| formula | symmetry | case | functional | result |
|---|---|---|---|---|
| LiAgClBr | P4/mmm | - | MACE-MPA-0 (machine-learned potential) | bulk modulus 32 GPa |
| Sn2GeSi | R3m | uniaxial strain ∥ [0001]: -1% | LDA | lattice constant a 4.229 Å; lattice constant c 20.94 Å; density 5.195 g/cm³; mean distance to the nearest neighbour 2.554 Å; shortest distance from Ge to its first shell of neighbours 2.525 Å; longest distance from Ge to its first shell of neighbours 2.610 Å |